Computed values

magnesium mercury tungsten selenide (Mg3Hg12WSe16) (I-43m) was studied in r2SCAN+rVV10, where its calculated electronic band gap equals 0.00 eV.
Sr4As2O (I4/mmm) was studied in HSE06, where its calculated electronic band gap equals 1.84 eV.
Within r²SCAN, alpha′-Ag3In is found to have a calculated electronic band gap of 0.00 eV.
calcium tin oxide (Ca2SnO4) (Pbam) was studied in PBEsol, where its calculated electronic band gap equals 2.88 eV. In the lab, Ca2SnO4 (Pbam) shows a band gap of 5.05 eV.
Within HSE06, Sr4GeAs4 (P-43n) is found to have a calculated electronic band gap of 1.41 eV.
VCd16Sn15As24P8 (P1) was studied in HSE06, where its calculated electronic band gap equals 0.78 eV.
Within HSE06, manganese scandium vanadium oxide (MnSc7V8O32) (P1) is found to have a calculated electronic band gap of 2.71 eV.
Within HSE06, CaYO(BO3) (Pnma) is found to have a calculated electronic band gap of 6.06 eV.